Calculated properties

r2SCAN gives Sn replacing Sb in Al2AsSb (space group R-3m) (1 in 13) a substitution energy E_sub of 0.32 eV. LDA predicts that Zn4MgCa2Ge3 (space group P-4m2) has a DOS near E_F (about ±0.4 eV) of 0.212 states/eV per atom. r2SCAN predicts that Np4S3O (space group Pm-3m) has a net magnetic moment μ of 2.16 μ_B/atom. HSE06 gives the (110) surface of Nb3Ru4Al (space group P4/mmm) (10.8 Å film) a work function φ of 4.46 eV.